{"compound": "AgSe", "space_group": "Pa3̄", "system": "carriers: holes", "method": "a model fitted to full electron-phonon transport (PBEsol, on bands fitted to HSE06's, with spin-orbit coupling)", "optimised power factor S²σ for hole doping (directional mean, model calibrated on full matrix elements) [μW/(cm K²)]": 6.3}
{"compound": "ZnBe₃Te₄", "space_group": "I4̄2m", "system": "carriers: holes", "method": "a model fitted to full electron-phonon transport (PBEsol, on bands fitted to HSE06's, with spin-orbit coupling)", "optimised power factor S²σ for hole doping (directional mean, model calibrated on full matrix elements) [μW/(cm K²)]": 17}
{"compound": "WSeS", "space_group": "P63mc", "system": "carriers: holes", "method": "a model fitted to full electron-phonon transport (PBEsol, on bands fitted to HSE06's)", "optimised power factor S²σ for hole doping (directional mean, model calibrated on full matrix elements) [μW/(cm K²)]": 40}
{"compound": "chalcopyrite GaAlP₂", "system": "carriers: holes", "method": "a model fitted to full electron-phonon transport (PBEsol, on bands fitted to HSE06's, with spin-orbit coupling)", "optimised power factor S²σ for hole doping (directional mean, model calibrated on full matrix elements) [μW/(cm K²)]": 27}